Computed values

HSE06 hybrid DFT gives a silicon–carbon divacancy (V_Si–V_C) in 4H-SiC (4H polytype, charge +1, spin 3/2, on the hexagonal site of C and the hexagonal site of Si, about C3v symmetry, nucleus: Si with 4 C at 1.88 to 1.89 Å, 4.61 Å from the atom with the most spin, mean of 3 alike) (remark: a state with opposed spins is lower; not HSE06's ground state) a Voronoi atomic spin population ρ of 0.006 electrons, a spin-up minus spin-down s occupation in the atom's PAW sphere of 0.001 electrons, a p contribution to the site's PAW-sphere spin magnetisation of 0.003 electrons and an integrated d spin density inside the atomic PAW sphere of 0.001 electrons.
PBEsol on HSE06 geometries gives Mg on Al's site next to interstitial H in alpha-Al2O3 (R-3c) (charge +1, spin 1/2, about C1 symmetry, nucleus: Al with 6 O at 1.84 to 2.05 Å, 1.99 Å from the atom with the most spin) (remark: this charge is never the stable one) a Voronoi atomic spin population ρ of -0.004 electrons.
DD-PBE0 on HSE06 geometries predicts that rhenium on the silicon site in α-quartz SiO2 (charge -1, spin 2, about C2 symmetry, nucleus: Re with 4 O at 1.95 to 1.98 Å, part of the defect and with the most spin) (remark: the ground state is unsure) has a Voronoi atomic spin population ρ of 3.233 electrons.
DD-PBE0 on HSE06 geometries gives the nitrogen–nitrogen complex (N_O–N_O) in monoclinic HfO2 (P21/c) (charge +2, spin 1, on the O site with 3 Hf at a mean 2.08 Å and the O site with 3 Hf at a mean 2.08 Å, about C1 symmetry, nucleus: Hf with 6 O at 2.06 to 2.22 Å and 1 N at 2.26 Å, 2.26 Å from the atom with the most spin) a Voronoi atomic spin population ρ of 0.033 electrons.
PBEsol on HSE06 geometries predicts that Au on Si's site next to N on Si's site in diamond cubic Si (Fd-3m) (charge -1, spin 1/2, about Cs symmetry, nucleus: Si with 3 Si at 2.31 to 2.34 Å and 1 Au at 2.36 Å, 2.36 Å from the atom with the most spin) has a Voronoi atomic spin population ρ of 0.017 electrons.
r2SCAN on HSE06 geometries predicts that the vacancy–aluminum complex (V_N–Al_Si) in beta-Si3N4 (charge -1, spin 1/2, on the N site with 3 Si at a mean 1.73 Å, about Cs symmetry, nucleus: Si with 3 N at 1.75 to 1.76 Å, 3.02 Å from the atom with the most spin) has a Voronoi atomic spin population ρ of 0.263 electrons.
HSE06 hybrid DFT gives nitrogen on the oxygen site in sinoite (Si2N2O) (charge 0, spin 1/2, about Cs symmetry, nucleus: Si with 1 O at 1.62 Å and 3 N at 1.72 to 1.73 Å, 3.87 Å from the atom with the most spin, mean of 2 alike) a Voronoi atomic spin population ρ of 0.000 electrons.
r2SCAN on HSE06 geometries gives a vacancy of Ga next to a vacancy of P in zinc-blende GaP (F-43m) (charge +1, spin 1/2, about Cs symmetry, nucleus: P with 4 Ga at 2.36 to 2.38 Å, 3.86 Å from the atom with the most spin, mean of 2 alike) a Voronoi atomic spin population ρ of 0.044 electrons.